Simulation summary

PBEsol gives scheelite-type PbWO$_{4}$ (No. 88) (started as I41/a) (remark: without LO-TO splitting) a maximum zone-center phonon frequency (no LO-TO splitting) of 899 1/cm. When it is measured, the highest zone-centre phonon is 905 cm⁻¹ (scheelite, Ag W-O stretch, Raman).